First-principles data

| formula | space group | functional | band edge's slope at 300 K (valence edge at a fixed lattice) [meV/K] | band edge's zero point shift (valence edge at a fixed lattice) [meV] | band edge's shift at 300 K (valence edge at a fixed lattice) [meV] |
|---|---|---|---|---|---|
| Ag2CdSnSe2S2 | C2 | r2SCAN | -0.13 | 21 | -25 |
| BaTi4O9 | Pmmn | r2SCAN | 0.47 | 362 | 437 |